breaking of the Si-C bond in a cluster model of SiC or SiCO, Si(OH)₃-CH₂SiH₃, through acid hydrolysis with H₃O⁺ in water, 1 further explicit water, etchant at 1 mol/L, dissociative path
functional: PBE0-D3(BJ)/SMD//B3LYP-D4
remark: this method missed its lab check; no saddle was found, so a constrained structure stands in for it; with so few waters the separated reactants lie too high, so the etchant seems too reactive
Gibbs energy of the second transition state relative to the separated reactants (Si-C breaks, 25 °C): 140.6 kJ/mol
G_rel of the 3rd TS (Si-O bond-forming step, T = 25 °C, zero at separated reactants): 115.8 kJ mol⁻¹

Sb≡C3 in place of •Si≡C3 near the {0001} 4H-SiC–SiO₂ interface, at a depth of 0.8 Å in 4H-SiC, measured from interface 1 between its Si face (0001) and SiO₂
functional: DFT (r2SCAN)
remark: one site in one model; shallow levels aren't counted
thermodynamically stable charge state with EF at the 4H-SiC valence band maximum: 1 e
stable charge state at the CBM of 4H-SiC: 0.00 e

amorphous HfO₂ with 6.7 OH/nm², reaction [C4H9O3P]H* + Hf(OtBu)4 → [C4H9O3P]Hf(OtBu)3* + tBuOH (Hf(OtBu)4 = tetrakis(tert-butoxo)hafnium) at a full inhibitor layer of butylphosphonic acid (bound by BuPO3H2 + OH* → PC4H10O3* + H2O; 3.3 per nm²), less one molecule per cell,, 1.19 nm² slab cell, gas phase at 10 Pa
functional: transition-state theory on ωB97M-V//r2SCAN+rVV10
remark: not checked against measurements; one patch of a glass that a learned potential made; with estimated vibrations
log10 of the reactive sticking coefficient at 250 °C: -4.1

InGaZnO₄ in a low-density amorphous state at 4.75 g/cm³, O atom (bonded to 1 In and 2 Ga; 3.53 Å from the defect) at an O vacancy holding one H (charge +1; as H on metal; the missing O was bonded to 1 In, 1 Ga and 1 Zn; nearest metals In at 2.0 Å, Zn at 2.0 Å, Ga at 3.4 Å, In at 3.6 Å and Zn at 4.1 Å)
functional: DFT (r2SCAN)
remark: such values missed their lab check; a learned potential made the glass
C_Q(¹⁷O): 4.36 MHz
electric field gradient asymmetry parameter: 0.17

gas-phase dissociation Ga(NEt2) → Ga + NEt2
functional: ωB97M-V//ωB97X-D3(BJ)
remark: not checked against measurements
bond dissociation energy (BDE) at 0 K: 3.04 eV

the gas-phase dissociative ionization e⁻ + Cu(nacnac)(PH3) → Cu(nacnac)⁺ + PH3 + 2 e⁻, nacnac: N,N'-dimethyl-2,4-pentanediiminato
functional: PBE0-D3(BJ)//ωB97X-D3(BJ)
remark: not checked against measurements
reaction threshold energy from thermochemistry at 0 K: 7.77 eV

Hf₀.₅Zr₀.₅O₂ in the tetragonal P42/nmc structure with Ca replacing 3.12% of the cations, charge-balanced by vacancies on 1.56% of the O sites, stress-free, Zr₁₆Hf₁₅CaO₆₃ SQS supercell, one configuration
functional: r2SCAN+rVV10
cell volume per cation: 33.34 Å³

Y–O bond cleavage in Y(OH)₂(H₂O)-OY(OH)₂(H₂O) (a cluster model of Y₂O₃) by H₃PO₄ in aqueous solution, 1 M etchant, 3 more waters treated explicitly, bond from the metal to the incoming group forms first
functional: LC-ωPBE-D3(BJ)/SMD//B3LYP-D4
remark: this method missed its lab check; includes the metal's uptake of water; the metal may hold too few waters; forms with a further bridge, which can be much lower, were left out
Gibbs free energy of the reactant complex relative to the separated reactants at 25 °C: -114.9 kJ mol⁻¹
G(first intermediate) − G(separated reactants) at 25 °C (intermediate with the bond intact and a new non-water group on the metal): -138.7 kJ mol⁻¹
ΔG of the second intermediate vs. separated reactants (bond intact, new ligand other than H2O on the metal, 25 °C): -147.3 kJ mol⁻¹
G_rel of the 3rd TS (Y-O bond-forming step, T = 25 °C, zero at separated reactants): -129.1 kJ mol⁻¹
G_rel of intermediate 3 (bond intact, new non-H2O ligand on metal, zero at separated reactants, 25 °C): -134.7 kJ mol⁻¹
ΔG(isolated reactants → H-transfer TS4) at 25 °C: -134.6 kJ mol⁻¹

inward diffusion of B at the Ru/Si-terminated CsCl-type RuSi(110) surface, 1.4 B nm⁻², initial state: lowest-energy site ≤ 2.15 Å deep, final state: lowest-energy site 2.15–4.3 Å deep
functional: RPBE + harmonic transition-state theory on rescaled rev-vdW-DF2 geometries and vibrations
remark: not checked against measurements; a host atom moved far off its site
rate constant at 200 °C expressed as log₁₀(k/s⁻¹): -17.0
rate constant at 300 °C expressed as log₁₀(k/s⁻¹): -11.9
rate constant at 400 °C expressed as log₁₀(k/s⁻¹): -8.2

heavily doped Ge (Fd-3m) with As substituting for 0.463% of the host atoms (2.0×10²⁰ cm⁻³), regularly spaced neutral dopants, constrained to the pristine r2SCAN cell, no SO coupling, CBM assigned to the L point
functional: DFT (r2SCAN)
remark: not checked against measurements
VBM shift upon doping, with host-core alignment: -0.020 eV
VBM spectral weight: 100 %
As contribution to the valence band maximum: 0.3 %
shift of the conduction band minimum on doping, referenced to the host atomic cores: -0.036 eV
CBM spectral weight: 98 %
As character at the bottom of the conduction band: 1.1 %

hydrogenated amorphous silicon carbide (SiC:H) with 42% H (modelled as Si40C44H60), reaction Si-Si + NH3 → Si-NH2 + H-Si of one molecule with one Si-Si bond, at one 2.21 Å bond picked as typical, with the attacked Si bonded to 1 H, 2 C and 1 Si, and the leaving Si to 3 C and 1 Si at angles of 88°, 100° and 115° to the bond
functional: rev-vdW-DF2 on r2SCAN+rVV10 geometries
remark: the same calculation in r2SCAN+rVV10 missed its lab check on reaction energies; the glass is a bond-switching model; other bonds change too; the attacked bond doesn't fully break
E(product) − E(empty glass) − E(free molecule): 1.24 eV

aqueous cleavage of the Ge-Si bond of GeH-Si at a corner of a ten-atom cage cut from silicon and capped with H, as on a (111) face, with Si elsewhere (a cluster model of SiGe) by OH⁻, adduct-free direct pathway, 1 M etchant, 3 added explicit waters
functional: PBE0-D3(BJ)/SMD//B3LYP-D4
remark: this method missed its lab check; the change with temperature is unreliable; ωB97M-V's barriers for Ge and SiGe are far above those from measured etch rates
decadic logarithm of the Eyring–Polanyi rate per bond in s⁻¹ at 80 °C with etchant at 1 mol dm⁻³: -8.0

Hf₀.₅Zr₀.₅O₂ in the tetragonal P42/nmc structure with Mg replacing 3.12% of the cations, charge-balanced by vacancies on 1.56% of the O sites, Zr₁₆Hf₁₅MgO₆₃ SQS supercell, one configuration, matched to the polar phase's (001) plane at -2% biaxial strain, own lowest-energy orientation
functional: DFT-PBEsol
remark: the same calculation in r2SCAN+rVV10 missed its lab check
relative energy with respect to the ferroelectric Pca2_1 film: 27.1 meV per formula unit

gas-phase reaction BH2(SMe) → BH + MeSH
functional: PBE0-D3(BJ)
remark: not checked against measurements
reaction enthalpy ΔHr at T = 298 K: 477.2 kJ mol⁻¹
ΔS(298 K, 1 bar) for the reaction: 140 J/(mol K)

amorphous In-Ga-Zn oxide (In:Ga:Zn = 10:1:1), O atom (bonded to 3 In and 1 Zn at 2.11 to 2.26 Å), defect-free, quenched sample 3
functional: LAK on r2SCAN geometries
remark: such values missed their lab check; a learned potential made the glass; the sign means little, as η is near 1
C_Q(¹⁷O): -2.52 MHz

the Σ27 (115)[1-10] symmetric tilt grain boundary in bcc Mo
functional: DFT (r2SCAN)
remark: not checked against measurements
ideal work of separation: 4.49 J m⁻²

monoclinic gallium sesquioxide, C_O, 1×10²⁰ cm⁻³ neutral defects, C relaxed away from the ideal threefold O position shared by two Ga-centered tetrahedra
functional: HSE06 (partly with r2SCAN force constants) + T-matrix and Boltzmann transport
remark: the same calculation in r2SCAN missed its lab check; the longest shear waves are probably too slow
average phonon-defect scattering rate at 1 THz due to force-constant changes only: 0.20 ns⁻¹

low quartz (silicon(IV) oxide), P_Si-Fᵢ, charge +1, spin 1/2, about C1 symmetry, nucleus: Si with 4 O at 1.59 to 1.68 Å, 1.68 Å from the atom with the most spin
functional: hybrid DFT (HSE06)
remark: HSE06, which gave the structure, may spread the hole too far; the isotropic part lacks core polarization
²⁹Si principal hyperfine coupling constant (smallest in magnitude): 23.0 MHz
median-magnitude eigenvalue of A(²⁹Si): 26.0 MHz
²⁹Si HF tensor principal value Aii (largest in magnitude): 26.2 MHz

nickel disilicide in #225, substrate-free layer, 0.62 nm thick, parallel to the (111) plane, 6 atomic layers, Si termination top and bottom, bulk-truncated d12(Si–Ni) = 0.78 Å, ordered F adatoms (8 nm⁻²) on the top face only, 300 K, I ∥ [101̄], site-projected within atomic spheres
functional: DFT (r2SCAN)
layer-resolved ballistic conductance fraction (layer 6 from the top, Si plane): 10.1 %

H-covered Al0.25Ga0.75N(0001), reaction Mg(C5H5)2(g) + H* → MgC5H5* + C5H6(g) (exchange with a surface group; the molecule's C atom bonds to the surface group's H atom, and the rest of the molecule stays on the surface) at a surface Ga atom, H on three top atoms in four, 1.04 nm² cell
functional: r2SCAN+rVV10
remark: one random arrangement of the alloy; other bonds change too
ΔE_ZPE of the overall reaction, from separated reactants to separated products: 0.04 eV

two-atom system of uncharged Te and Lu in free space, unrestricted formalism, lowest electronic state obtained
functional: scalar-relativistic r2SCAN
⟨S²⟩ at 0.9 Å: 0.75
⟨S²⟩ at 1 Å: 3.76
⟨S²⟩ at 1.1 Å: 3.76
⟨S²⟩ at 1.2 Å: 3.76
⟨S²⟩ at 1.3 Å: 3.76
⟨S²⟩ at 1.4 Å: 0.83

bare Ta(110) slab, HfCl4 adsorbed, simulation cell cross-section 1.23 nm²
functional: RPBE//r2SCAN+rVV10
remark: not checked against measurements
molecular adsorption energy (negative if bound): -1.06 eV

bare alpha-Al₂O₃ (0001), surface Al atom (bonded to 3 O, and to Br of the adsorbate; 0.5 Å above the adsorbate-free surface's top heavy atom) beside reacted HBr (split into Br (on Al) and H (on O)), adsorbate coverage of 0.73 per nm²
functional: r2SCAN ΔSCF on r2SCAN+rVV10 geometries
remark: its lab check passed, but had no case like this; its calibration, in a metal, may not carry over; other products may be lower
BE(Al 2p3/2) relative to E_vac of the surface prior to adsorption (single-line experimental calibration): 78.70 eV

Sn(NMe2)4 adsorbed on a free sheet of graphene, adsorbed as the whole molecule, 0.77 per square nanometre
functional: r2SCAN+rVV10
remark: not checked against measurements
Ead (negative values indicate attraction to the surface): -0.70 eV